First-principles data

interstitial H in amorphous InGaZnO4 (cooled at 270 K/ps), mean over sites by HISS (remark: a learned potential made the glass; not checked against measurements; leaves out levels buried in the valence band, so may be too shallow; some of its traps are shallow in r2SCAN, and may ionise in a larger cell) → filled Kohn-Sham defect level relative to the conduction band minimum (charge -1, as a hydroxyl beside two trapped electrons) -1.47 eV